Simulation summary

formula  space group  system  theory  result
Ge2Sb2Se5  P-3m1, #164  nanosheet, 1 layer  r2SCAN+rVV10  mean distance to the nearest neighbour 2.787 Å; height between the outermost atoms 13.34 Å; lattice constant a 3.989 Å
CoMnNi2(110)  Pmmm, #47  4.1 Å film  PBE  mean distance to the nearest neighbour 2.418 Å; distance between the film's outermost nuclei 2.321 Å; shortest distance between two atoms 2.379 Å